| Compound | Space group | Case | Theory | Remark | Bader charge [e] | Nearest Al–N separation [Å] |
|---|---|---|---|---|---|---|
| AlN | F-43m | (100) surface, 19.7 Å slab, with a stepped cut in a cell of 6.18 × 6.18 Å, for the Al atom 1.66 Å below the outermost atom | r²SCAN | may depend on the slab's thickness | 2.41 | 1.802 |